Computed values

| Crystal | Space group | System | Functional | Remark | N↑ − N↓ in the atom's Voronoi cell [electrons] |
|---|---|---|---|---|---|
| beta-Si3N4 | - | Re replacing Si (Re_Si), charge +1, spin 1, about Cs symmetry, nucleus: Si with 4 N at 1.72 to 1.74 Å, 3.09 Å from the atom with the most spin, mean of 2 alike | r2SCAN on HSE06 geometries | - | 0.014 |
| HfSiO4 | I41/amd | P on Si's site next to P on Si's site, charge +1, spin 1/2, about C1 symmetry, nucleus: Si with 4 O at 1.62 to 1.63 Å, 5.51 Å from the atom with the most spin | DD-PBE0 on HSE06 geometries | this charge is never the stable one | 0.001 |
| Si | - | vanadium interstitial next to Au at a substitutional site, charge -1, spin 3/2, about C3v symmetry, nucleus: Au with 4 Si at 2.31 to 2.46 Å and 1 V at 2.61 Å, part of the defect, 2.61 Å from the atom with the most spin | DD-PBE0 on HSE06 geometries | sensitive to the k-mesh | -0.034 |
| corundum (Al2O3) | - | Zr replacing Al next to Zr replacing Al (Zr_Al–Zr_Al), charge +1, spin 1/2, about D3 symmetry, nucleus: Zr with 6 O at 2.02 to 2.16 Å, part of the defect and with the most spin, mean of 2 alike | DD-PBE0 on HSE06 geometries | - | 0.351 |